{"formula": "HfO2", "sg": "Pca21", "case": "Sc on Hf's site next to Ta on Hf's site", "xc": "HSE", "remark": "some electrons of Sc_Hf–Ta_Hf(-4) may be the host's own; some electrons of Ta_Hf(-3) may be the host's own", "binding energy (positive if they attract) (Sc_Hf(-1) + Ta_Hf(-3) → Sc_Hf–Ta_Hf(-4)) [eV]": -0.32}